PtPb intermetallic (P6₃/mmc, No. 194) by PBEsol -> density 15.22 g/cm³, mean distance to the nearest neighbour 2.786 Å, lattice constant a 4.304 Å, lattice constant c 5.470 Å, mean distance from the Pb site to its 6 nearest neighbours 2.837 Å [experimental value: a = 4.26 Å (NiAs type)]
Cu₂AgIn intermetallic (F-43m, No. 216) by PBEsol -> density 9.575 g/cm³, mean distance to the nearest neighbour 2.701 Å, lattice constant a 6.237 Å, mean distance from the Cu site to its 8 nearest neighbours 2.701 Å